We ran SCAN on monoclinic CsI₅Zn₂ (C2, monoclinic) (remark: doubtful: it includes the strain energy of another functional's geometry) and found that its formation energy is -1.09 eV per atom.
We ran OFR2 on cubic Fe₁₁Ir₄Mn (Pm3̄m, cubic) and found that its calculated band gap is 0.00 eV.
We ran DFT-PBEsol on tetragonal FeGaZr₄ (P4/mcc, tetragonal) and found that its formation energy is -0.32 eV per atom.
When monoclinic Ag₃BiSe₄ (C2/m, monoclinic) is calculated with DFT-PBEsol, the density of states within about 0.2 eV of the Fermi level is 0.385 states/eV per atom.
When rhombohedral BiCa₂LaO₆ (R3̄, rhombohedral) is calculated with DFT-HSE06 (remark: doubtful), the hole mass (harmonic mean over directions) is 1.710 m_e.
When monoclinic Mg₂O₇Ta₂ (C2/m, monoclinic) is calculated with SOGGA (remark: doubtful: it includes the strain energy of another functional's geometry), the formation energy is -2.77 eV per atom.
When Ba2PbTe3 (P-3m1) is calculated with DFT-PBEsol, the lowest optical phonon at the zone centre (negative if imaginary) is 38.65 cm⁻¹.
When rhombohedral CGe₈Sn (R3m, rhombohedral) is calculated with DFT-PBEsol, the calculated band gap is 0.00 eV.
We ran DFT-HSE06 on rhombohedral BiCsInK (R3m, rhombohedral) and found that its calculated smallest direct gap is 0.948 eV and its hole mass (harmonic mean over directions) is 0.575 m_e.
We ran HSE06+D3(BJ) on triclinic C₆H₁₆Cu₂N₂O₁₂ (P1̄, triclinic) (at p = 1 GPa) (remark: without LO-TO splitting) and found that its highest zone-center phonon frequency is 3607 cm⁻¹.
When rhombohedral Al₃BN₆Sc₂ (R3, rhombohedral) (ε_biax = +1% in the (0001) plane) is calculated with DFT (LDA), the calculated band gap is 2.97 eV.
We ran optB88-vdW on orthorhombic B₄V₃ (Immm, orthorhombic) (uniaxial strain ∥ [001]: +1.5%) and found that its density of states within about 0.2 eV of the Fermi level is 0.426 states/eV per atom.
We ran DFT-r2SCAN on rhombohedral GePb₄Te₅ (R3̄m, rhombohedral) and found that its elastic constant C33 is 68.44 GPa, its elastic constant C44 is 44.43 GPa, its Poisson's ratio (Hill average) is 0.230, its longitudinal speed of sound in a polycrystal is 3.263 km/s, its transverse speed of sound in a polycrystal is 1.933 km/s and its elastic Debye temperature is 198.3 K.
When tetragonal Al₄As₅Ga (I4̄m2, tetragonal) (uniaxial strain ∥ [110]: +2%) is calculated with r²SCAN+rVV10, the calculated smallest direct gap is 1.673 eV.
We ran DFT-HSE06 on wolframite-type gallium tantalate (P2/c, monoclinic) (ε_biax = +2% in the (001) plane) and found that its calculated smallest direct gap is 5.392 eV, its energy relative to the unstrained cell is 9.392 meV/atom and its mean in-plane stress, positive in tension is 6.819 GPa.
When hexagonal KLuO₂ (P6₃/mmc, hexagonal) (at p = 5 GPa) is calculated with DFT-HSE06, the calculated smallest direct gap is 5.719 eV.
When orthorhombic Ca₂CuNi₂ (Immm, orthorhombic) is calculated with DFT (LDA), the volume is 17.1 Å³ per atom.
We ran HSE06+D3(BJ) on monoclinic C₂CdN₂Se₂ (C2/m, monoclinic) (at p = 0.5 GPa) and found that its calculated smallest direct gap is 2.950 eV.
When monoclinic CuPdRh₆ (C2/m, monoclinic) is calculated with DFT-r2SCAN, the density is 11.99 g/cm³, the mean distance to the nearest neighbour is 2.644 Å, the lattice constant a is 8.476 Å, the lattice constant b is 3.794 Å, the lattice constant c is 7.577 Å and the β of the conventional cell is 116.5 °.
We ran BEEF-vdW on trigonal OSc₆Sn₂ (P3̄m1, trigonal) and found that its formation energy is -1.04 eV per atom.
We ran PET-OMat-S (machine-learned potential) on monoclinic CoFeNi₁₀Pd₄ (C2/m, monoclinic) and found that its formation energy is 0.04 eV per atom.
When hexagonal-diamond germanium (ε_biax = +3% in the (112̄0) plane) is calculated with MS-PBEl (remark: doubtful: the result may have an error that comes from the set-up or the analysis), the energy relative to the unstrained cell is 24.39 meV/atom.
We ran DFT-HSE06 on tetragonal CuNi₄Sb₃Sr₂ (P4̄m2, tetragonal) (remark: doubtful: it includes the strain energy of another functional's geometry) and found that its formation energy is -0.52 eV per atom.
When monoclinic AsCl₃Zn₃ (Pm, monoclinic) is calculated with GAM, the calculated band gap is 1.10 eV.
We ran DFT-PBEsol on spinel nickel germanate (uniaxial strain ∥ [110]: -3%) and found that its calculated band gap is 0.45 eV.
When monoclinic AlCsS₂ (C2/c, monoclinic) (uniaxial strain ∥ [010]: -0.75%) is calculated with DFT-HSE06, the mean electron effective mass is 0.33 electron masses.
We ran r²SCAN+rVV10 on monoclinic Se₂SnTe₆Zr₃ (P2/m, monoclinic) and found that its density is 5.954 g/cm³, its mean distance to the nearest neighbour is 2.827 Å, its lattice constant a is 9.615 Å, its lattice constant b is 3.925 Å, its lattice constant c is 9.737 Å and its β of the conventional cell is 92.95 °.
We ran MACE-MPA-0 (machine-learned potential) on orthorhombic GeLa₂O₇Ti (Cmc2₁, orthorhombic) (sheared by +3% between the [001] and [100] axes) and found that its energy relative to the unstrained cell is 3.478 meV/atom and its shear stress is 2.863 GPa.
We ran HSE06+D3 on Bi3SbSe2Te4 (Pm) (-1% biaxial strain in the (010) plane) and found that its lattice constant a is 7.314 Å, its lattice constant b is 4.279 Å, its lattice constant c is 10.39 Å, its density is 7.442 g/cm³, its mean distance to the nearest neighbour is 2.989 Å and its shortest distance from Se to its first shell of neighbours is 3.013 Å.
When orthorhombic FeO₈Sn₂Ta (Immm, orthorhombic) is calculated with DFT-PBEsol (remark: not the ground state), the bulk modulus is 198 GPa.
When Ga2Al4As3Bi3 (P3m1) (on the lattice of Ga2Al4As3Sb3) is calculated with DFT-PBEsol, the calculated band gap is 0.00 eV.
When rhombohedral Bi₂S₂Se (R3m, rhombohedral) is calculated with r²SCAN+D3(BJ), the volume is 27.0 Å³ per atom.